Calculated properties

amorphous Ga-Zn oxide (Ga:Zn = 2:1), Ga atom (bonded to 4 O; 3.72 Å from the defect) at an O vacancy (charge +2; the missing O was bonded to 3 Ga and 1 Zn; nearest metals Ga at 2.4 Å, Ga at 2.4 Å, Ga at 2.5 Å, Zn at 2.7 Å and Zn at 3.0 Å) by LAK on r2SCAN geometries (remark: such values missed their lab check; a learned potential made the glass; includes a lasting rearrangement of the glass) => ⁷¹Ga NMR quadrupolar coupling parameter C_Q -19.0 MHz
amorphous In-Ga-Zn-O (In:Ga:Zn = 1:1:2), O atom (bonded to 1 In and 3 Zn; 3.35 Å from the defect) at an O vacancy with one H 2.4 Å away (charge -1; as H on metal; the missing O was bonded to 1 In, 1 Ga and 2 Zn; the metals nearest to the vacant site are Zn at 1.5 Å, Zn at 1.6 Å, In at 2.0 Å, Ga at 3.0 Å and Ga at 3.6 Å) by DFT-r2SCAN (remark: such values missed their lab check; a learned potential made the glass; it may ionize in a larger cell; metals trap two of the electrons, and in HSE06 such forms are almost never as stable as charge +1; includes a lasting rearrangement of the glass) => nuclear quadrupole coupling constant C_Q of ¹⁷O 1.74 MHz, EFG tensor asymmetry 0.78
gaseous PdCp2, name: bis(cyclopentadienyl)palladium by r2SCAN-D4//ωB97X-D3(BJ) (remark: not checked against measurements; a ground state's spin is unsure; a structure keeps a stray imaginary mode) => IE_ad 5.87 eV
hydroxylated α-cristobalite SiO2(101) (single silanols, 4.9 OH/nm²), band of the Si-O stretch of O bonded to Si and Zn (mixed with the Zn-O stretch of O bonded to Si and Zn; one mode per cell) at the reacting site before the step Zn-O-H* + Hf(NMe2)4 → Zn-O-Hf(NMe2)3* + HNMe2 (earlier: ZnMe2 binds at O-H and loses Me as CH4, then H2O replaces the grafted group's Me with OH, releasing CH4), 1.6 nm² cell by rev-vdW-DF2 (remark: such values missed their lab check in r2SCAN+rVV10) => vibrational frequency in the harmonic approximation 1041 1/cm
attack of NH3(aq) that breaks the Si–N bond of Si(NHSiH3)3-NH2 (a cluster representing silicon nitride), 3 further explicit waters, etchant at 1 mol/L, associative path by r2SCAN-D4/SMD//B3LYP-D4 (remark: this method missed its lab check) => relative Gibbs energy of intermediate 3 (adduct, 25 °C, separated reactants = 0) 58.7 kJ mol⁻¹, G(TS4) − G(separated reactants) for Si-N cleavage at 25 °C 65.7 kJ mol⁻¹, G_rel of the product complex (25 °C, reference: infinitely separated reactants) 3.3 kJ mol⁻¹
the aqueous cleavage of the Si-N bond of Si(NH2)2(OH)-NHSiH3 (a cluster model of silicon nitride) by H3PO4, 2 further explicit waters, etchant at 1 mol/L, associative path by ωB97M-V/SMD//B3LYP-D4 (remark: this method missed its lab check; the change with temperature is unreliable; probably overstates the barrier, as another protonated group would leave first; another path, with a much lower barrier, may be taken instead; ωB97M-V's Si-N barriers are far below those from measured etch rates) => overall free-energy barrier ΔG‡ (80 °C, largest climb from the reactants or any earlier minimum) 47.2 kJ mol⁻¹, log10 of the Eyring rate constant per bond (s⁻¹) at 80 °C and 1 M etchant 5.9, overall free-energy barrier ΔG‡ (160 °C, largest climb from the reactants or any earlier minimum) 49.0 kJ mol⁻¹, log10 of the Eyring rate constant per bond (s⁻¹) at 160 °C and 1 M etchant 7.0
SiH3 on PF3-precovered (2.9 nm⁻²) Ni-terminated δ-Ni2Si(100), b<a<c, 1.05 nm² cell by rev-vdW-DF2 (remark: the layer rearranges into a higher form than its reference, and a lower one may exist) => shortest Si-Ni distance (adsorbate Si, surface Ni) 2.25 Å, nearest-neighbor distance from adsorbate Si to surface Si 2.88 Å, shortest H-Ni distance (adsorbate H, surface Ni) 1.64 Å, longest intra-adsorbate Si-H bond length 1.66 Å
ordered Hf0.5Zr0.5O2 in Pc, monoclinic, W_{Hf} defect, polar orthorhombic phase, Hf and Zr in alternate (001) planes, charge -2, spin 1, about C1 symmetry, nucleus: Zr with 7 O at 2.06 to 2.33 Å and 1 W at 2.87 Å, 2.87 Å from the atom with the most spin by r2SCAN on HSE06 geometries (remark: hardly checked against measurements for such a metal; this charge is never the stable one; the isotropic part is numerically unsure by about 3 MHz; the isotropic part lacks core polarization; in a test radical the isotropic part was over 25% off the all-electron value) => isotropic ⁹¹Zr HFCC 3.27 MHz
additional platinum atom in the amorphous Pd80Si20 matrix, relaxed from the largest voids, mean over sites by RPBE on r2SCAN geometries (remark: not checked against measurements; a learned potential made the glass; some hops end in hardly any well) => saddle-point energy of the lowest-barrier hop relative to bulk Pt 1.22 eV
Si on Ir's site in amorphous Ir45Ta55, mean over sites by DFT-r2SCAN (remark: a learned potential made the glass) => Bader charge of Si -0.07 e, Si Bader volume 14.0 Å^3, atomic magnetic moment of Si 0 Bohr magnetons, shortest Si–X distance (X = any atom) 2.46 Å
gallium zinc oxide (amorphous, 5 Ga per 1 Zn), Ga atom (with a share of the trapped electrons; neighbours O at 1.86, 1.88 and 1.90 Å; nearest metal Ga at 2.40 Å; 2.78 Å from the defect) at interstitial H (charge -1; as a hydroxyl; nearest metals Ga at 2.5 Å, Ga at 2.8 Å, Ga at 2.8 Å, Ga at 2.8 Å and Zn at 3.2 Å) by LAK ΔSCF on r2SCAN geometries (remark: not checked against measurements; a learned potential made the glass; metals trap two of the electrons; without the cell's charged background, about 0.2 eV higher per unit of positive charge) => Ga 2p core-level shift (CLS) from the mean Ga binding energy in the pristine film -0.73 eV
rs-AlN with 4.17 cation% B and 4.17 cation% La, stress-free, one quasi-random Al44B2La2N48 cell by HSE06 on r2SCAN+rVV10 geometries (remark: not checked against measurements) => ΔE_VBM with respect to the wurtzite phase (aligned at anion sites) 0.48 eV, shift of the conduction band minimum from its wurtzite-phase value, referenced to the anions 0.44 eV
Ni2AuSn4 in R-3m, rhombohedral by RPBE (remark: not checked against measurements) => electron-phonon mass enhancement parameter λ 0.342, λtr along the a axis 0.338, λtr,c 0.345, logarithmic average phonon frequency ω_log 10.8 meV
gaseous Y(NMe2)2(OH), name: bis(dimethylamido)(hydroxo)yttrium by binary-encounter-Bethe (BEB) theory on Hartree-Fock orbitals with an ωB97M-V threshold (remark: not checked against measurements) => total electron-impact ionization cross section at 50 eV 20.6 Å², total electron-impact ionization cross section at 70 eV 22.0 Å², total electron-impact ionization cross section at 100 eV 21.6 Å², total electron-impact ionization cross section at 200 eV 17.3 Å², total electron-impact ionization cross section at 500 eV 10.3 Å², total electron-impact ionization cross section at 1000 eV 6.24 Å²
fluorinated α-Al2O3 (0001) surface with an F coverage of 10.2 nm⁻², reaction Al* + 3 F* + Hdmae(g) → Al vacancy + AlF2(dmae)(g) + HF(g) (dmae = 2-dimethylaminoethoxide) at a top Al atom (originally bonded to 3 F and 3 O), in a rebuilt form of the surface, 1.37 nm² cell by HSE06-D3(BJ)//r2SCAN+rVV10 (remark: r2SCAN+rVV10 missed its lab check on which materials etch; the surface has many rebuilt forms, and lower ones may exist) => overall reaction energy, normalized per atom removed 3.68 eV
adsorbate-free Rh(111), W atom (in F5W; bonded to 5 F, and to Rh of the surface) of the adsorbed product of the step WF6 → WF5* + F*, coverage 1.01 per nm² by PBEsol ΔSCF on r2SCAN+rVV10 geometries (remark: not checked against measurements; the product may have lower forms; less sure for a transition metal in a compound) => W 4f7/2 BE shift from W with 6 bonded F neighbors in WF6 vapor (WF of the adsorbate-free surface added) -5.91 eV